AgSn2As2 [R-3m] was studied in PET-MAD-S 1.6 (machine-learned potential), where its bulk modulus K equals 50 GPa.